Computed values

Within phonons alone in r²SCAN, at 300 K, Nb5Si3B (P63/mcm) is found to have an electron λ_mfp (300 K, r2SCAN, any SOC correction applied) of 4.4 nm and a resistivity due to phonon scattering at 300 K, calculated with the r2SCAN functional and any correction for spin-orbit interaction of 39.88 uOhm cm. Within phonons alone in r²SCAN, at 300 K, Zr2TiC2 (#12) is found to have an electron λ_mfp (300 K, r2SCAN, any SOC correction applied) of 7.6 nm and a resistivity due to phonon scattering at 300 K, calculated with the r2SCAN functional and any correction for spin-orbit interaction of 29.63 uOhm cm. Er5Zr3N8 (#166) was studied in phonons alone in r²SCAN, at 300 K, where its electron λ_mfp (300 K, r2SCAN, any SOC correction applied) equals 9.8 nm and its resistivity due to phonon scattering at 300 K, calculated with the r2SCAN functional and any correction for spin-orbit interaction equals 14.71 uOhm cm. Within phonons alone in r²SCAN, at 300 K, Sr3Cd11 (#71) is found to have an electron λ_mfp (300 K, r2SCAN, any SOC correction applied) of 6.3 nm and a resistivity due to phonon scattering at 300 K, calculated with the r2SCAN functional and any correction for spin-orbit interaction of 33.44 uOhm cm. Within phonons alone in r²SCAN, at 300 K, BaMg9Cd2 (#141) is found to have an electron λ_mfp (300 K, r2SCAN, any SOC correction applied) of 12.8 nm and a resistivity due to phonon scattering at 300 K, calculated with the r2SCAN functional and any correction for spin-orbit interaction of 28.80 uOhm cm. SrNi3Ge2 (P63/mmc) was studied in phonons alone in r²SCAN, at 300 K, where its electron λ_mfp (300 K, r2SCAN, any SOC correction applied) equals 9.9 nm and its ρ_ph(300 K) equals 12.63 uOhm cm. Within phonons alone in r²SCAN, at 300 K, V3B2 (P4/mbm) is found to have an electron λ_mfp (300 K, r2SCAN, any SOC correction applied) of 15.5 nm and a ρ_ph(300 K) of 9.70 uOhm cm. Experiment gives V3B2 (P4/mbm) a resistivity of 19 μΩ cm. Within phonons alone in r²SCAN, at 300 K, CaZn5 (#191) is found to have an electron λ_mfp (300 K, r2SCAN, any SOC correction applied) of 10.6 nm and a resistivity due to phonon scattering at 300 K, calculated with the r2SCAN functional and any correction for spin-orbit interaction of 12.20 uOhm cm. La3BiO (#221) was studied in the Boltzmann equation for a metal (on r²SCAN's electron-phonon coupling, with PBEsol's spin-orbit correction), where its electron λ_mfp (300 K, r2SCAN, any SOC correction applied) equals 1.7 nm, its resistivity due to phonon scattering at 300 K, calculated with the r2SCAN functional and any correction for spin-orbit interaction equals 64.82 uOhm cm, its 300 K resistivity of 8-nm-wide square nanowires from r2SCAN, corrected for spin-orbit interaction where applicable equals 73.5 uOhm cm, its electron transport relaxation time τ_tr at 300 K (Drude model, r2SCAN, incl. any SOC correction) equals 3.0 fs, its resistivity anisotropy ρ_max/ρ_min (r2SCAN, with any spin-orbit correction) equals 1.00 and its minimum over directions of the phonon-limited resistivity ρ at 300 K (r2SCAN, with SOC correction if any) equals 64.82 uOhm cm. Within the Boltzmann equation for a metal (on r²SCAN's electron-phonon coupling, with PBEsol's spin-orbit correction), Hf2NbTe2 (#139) is found to have an electron λ_mfp (300 K, r2SCAN, any SOC correction applied) of 5.6 nm, a resistivity due to phonon scattering at 300 K, calculated with the r2SCAN functional and any correction for spin-orbit interaction of 41.63 uOhm cm, a 300 K resistivity of 8-nm-wide square nanowires from r2SCAN, corrected for spin-orbit interaction where applicable of 43.9 uOhm cm, an electron transport relaxation time τ_tr at 300 K (Drude model, r2SCAN, incl. any SOC correction) of 10.2 fs, a ρ_max/ρ_min over crystal directions of 6.58 and a phonon contribution to the resistivity at T = 300 K along the best-conducting axis of 29.86 uOhm cm. Sc2SbO (#59) was studied in the Boltzmann equation for a metal (on r²SCAN's electron-phonon coupling, with PBEsol's spin-orbit correction), where its electron λ_mfp (300 K, r2SCAN, any SOC correction applied) equals 5.2 nm, its resistivity due to phonon scattering at 300 K, calculated with the r2SCAN functional and any correction for spin-orbit interaction equals 38.97 uOhm cm, its 300 K resistivity of 8-nm-wide square nanowires from r2SCAN, corrected for spin-orbit interaction where applicable equals 37.6 uOhm cm, its electron transport relaxation time τ_tr at 300 K (Drude model, r2SCAN, incl. any SOC correction) equals 11.1 fs, its ρ_max/ρ_min over crystal directions equals 20.64 and its phonon contribution to the resistivity at T = 300 K along the best-conducting axis equals 25.12 uOhm cm. La2InTe (Cmcm) was studied in the Boltzmann equation for a metal (on r²SCAN's electron-phonon coupling, with PBEsol's spin-orbit correction), where its electron λ_mfp (300 K, r2SCAN, any SOC correction applied) equals 5.3 nm, its resistivity due to phonon scattering at 300 K, calculated with the r2SCAN functional and any correction for spin-orbit interaction equals 70.67 uOhm cm, its 300 K resistivity of 8-nm-wide square nanowires from r2SCAN, corrected for spin-orbit interaction where applicable equals 65.8 uOhm cm, its electron transport relaxation time τ_tr at 300 K (Drude model, r2SCAN, incl. any SOC correction) equals 12.5 fs, its ρ_max/ρ_min over crystal directions equals 2.26 and its phonon contribution to the resistivity at T = 300 K along the best-conducting axis equals 45.88 uOhm cm. Within the Boltzmann equation for a metal (on r²SCAN's electron-phonon coupling, with PBEsol's spin-orbit correction), LuZr2N3 (Immm) is found to have an electron λ_mfp (300 K, r2SCAN, any SOC correction applied) of 6.6 nm, a resistivity due to phonon scattering at 300 K, calculated with the r2SCAN functional and any correction for spin-orbit interaction of 15.64 uOhm cm, a 300 K resistivity of 8-nm-wide square nanowires from r2SCAN, corrected for spin-orbit interaction where applicable of 23.0 uOhm cm, a Drude relaxation time at 300 K of 6.67 fs, a resistivity anisotropy ρ_max/ρ_min (r2SCAN, with any spin-orbit correction) of 1.35 and a minimum over directions of the phonon-limited resistivity ρ at 300 K (r2SCAN, with SOC correction if any) of 14.15 uOhm cm. La4SnSe3 (#139) was studied in the Boltzmann equation for a metal (on r²SCAN's electron-phonon coupling, with PBEsol's spin-orbit correction), where its electron λ_mfp (300 K, r2SCAN, any SOC correction applied) equals 8.0 nm, its ρ_ph(300 K) equals 29.51 uOhm cm, its 300 K resistivity of 8-nm-wide square nanowires from r2SCAN, corrected for spin-orbit interaction where applicable equals 51.9 uOhm cm, its electron transport relaxation time τ_tr at 300 K (Drude model, r2SCAN, incl. any SOC correction) equals 13.0 fs, its resistivity anisotropy ρ_max/ρ_min (r2SCAN, with any spin-orbit correction) equals 1.02 and its minimum over directions of the phonon-limited resistivity ρ at 300 K (r2SCAN, with SOC correction if any) equals 29.34 uOhm cm. Ta4Ru (#87) was studied in the Boltzmann equation for a metal (on r²SCAN's electron-phonon coupling, with PBEsol's spin-orbit correction), where its electron λ_mfp (300 K, r2SCAN, any SOC correction applied) equals 9.7 nm, its resistivity due to phonon scattering at 300 K, calculated with the r2SCAN functional and any correction for spin-orbit interaction equals 13.61 uOhm cm, its 300 K resistivity of 8-nm-wide square nanowires from r2SCAN, corrected for spin-orbit interaction where applicable equals 20.8 uOhm cm, its Drude relaxation time at 300 K equals 14.09 fs, its resistivity anisotropy ρ_max/ρ_min (r2SCAN, with any spin-orbit correction) equals 1.61 and its minimum over directions of the phonon-limited resistivity ρ at 300 K (r2SCAN, with SOC correction if any) equals 10.17 uOhm cm. Sc6GeS3 (#11) was studied in phonons alone in r²SCAN, at 300 K, where its electron λ_mfp (300 K, r2SCAN, any SOC correction applied) equals 2.3 nm and its ρ_ph(300 K) equals 143.85 uOhm cm. Ti6O (#163) was studied in phonons alone in r²SCAN, at 300 K, where its electron λ_mfp (300 K, r2SCAN, any SOC correction applied) equals 3.0 nm and its ρ_ph(300 K) equals 95.07 uOhm cm. Within the Boltzmann equation for a metal (on r²SCAN's electron-phonon coupling, with PBEsol's spin-orbit correction), TiW7 (#229) is found to have an electron λ_mfp (300 K, r2SCAN, any SOC correction applied) of 23.5 nm, a ρ_ph(300 K) of 6.74 uOhm cm, a 300 K resistivity of 8-nm-wide square nanowires from r2SCAN, corrected for spin-orbit interaction where applicable of 27.2 uOhm cm, an electron transport relaxation time τ_tr at 300 K (Drude model, r2SCAN, incl. any SOC correction) of 26.2 fs, a resistivity anisotropy ρ_max/ρ_min (r2SCAN, with any spin-orbit correction) of 1.00 and a minimum over directions of the phonon-limited resistivity ρ at 300 K (r2SCAN, with SOC correction if any) of 6.74 uOhm cm. Dy3Ni7Be2 (#166) was studied in phonons alone in r²SCAN, at 300 K, where its electron λ_mfp (300 K, r2SCAN, any SOC correction applied) equals 8.6 nm and its resistivity due to phonon scattering at 300 K, calculated with the r2SCAN functional and any correction for spin-orbit interaction equals 24.38 uOhm cm. Within phonons alone in r²SCAN, at 300 K, TiVTc2 (#225) is found to have an electron λ_mfp (300 K, r2SCAN, any SOC correction applied) of 8.8 nm and a resistivity due to phonon scattering at 300 K, calculated with the r2SCAN functional and any correction for spin-orbit interaction of 9.04 uOhm cm. Zr3GaN (#63) was studied in phonons alone in r²SCAN, at 300 K, where its electron λ_mfp (300 K, r2SCAN, any SOC correction applied) equals 4.7 nm and its resistivity due to phonon scattering at 300 K, calculated with the r2SCAN functional and any correction for spin-orbit interaction equals 33.33 uOhm cm. anti-CdI2-type Ta2C was studied in the Boltzmann equation for a metal (on r²SCAN's electron-phonon coupling, with PBEsol's spin-orbit correction), where its electron λ_mfp (300 K, r2SCAN, any SOC correction applied) equals 14.9 nm, its resistivity due to phonon scattering at 300 K, calculated with the r2SCAN functional and any correction for spin-orbit interaction equals 26.60 uOhm cm, its 300 K resistivity of 8-nm-wide square nanowires from r2SCAN, corrected for spin-orbit interaction where applicable equals 57.2 uOhm cm, its Drude relaxation time at 300 K equals 24.7 fs, its resistivity anisotropy ρ_max/ρ_min (r2SCAN, with any spin-orbit correction) equals 1.39 and its minimum over directions of the phonon-limited resistivity ρ at 300 K (r2SCAN, with SOC correction if any) equals 21.60 uOhm cm. CaTh4As5 (#71) was studied in the Boltzmann equation for a metal (on r²SCAN's electron-phonon coupling, with PBEsol's spin-orbit correction), where its electron λ_mfp (300 K, r2SCAN, any SOC correction applied) equals 7.8 nm, its resistivity due to phonon scattering at 300 K, calculated with the r2SCAN functional and any correction for spin-orbit interaction equals 28.38 uOhm cm, its 300 K resistivity of 8-nm-wide square nanowires from r2SCAN, corrected for spin-orbit interaction where applicable equals 33.0 uOhm cm, its electron transport relaxation time τ_tr at 300 K (Drude model, r2SCAN, incl. any SOC correction) equals 12.4 fs, its ρ_max/ρ_min over crystal directions equals 1.83 and its phonon contribution to the resistivity at T = 300 K along the best-conducting axis equals 23.34 uOhm cm. Within the Boltzmann equation for a metal (on r²SCAN's electron-phonon coupling, with PBEsol's spin-orbit correction), Hf6ON2 (#162) is found to have an electron λ_mfp (300 K, r2SCAN, any SOC correction applied) of 2.0 nm, a ρ_ph(300 K) of 132.45 uOhm cm, a 300 K resistivity of 8-nm-wide square nanowires from r2SCAN, corrected for spin-orbit interaction where applicable of 164.2 uOhm cm, an electron transport relaxation time τ_tr at 300 K (Drude model, r2SCAN, incl. any SOC correction) of 6.8 fs, a resistivity anisotropy ρ_max/ρ_min (r2SCAN, with any spin-orbit correction) of 1.16 and a minimum over directions of the phonon-limited resistivity ρ at 300 K (r2SCAN, with SOC correction if any) of 126.46 uOhm cm.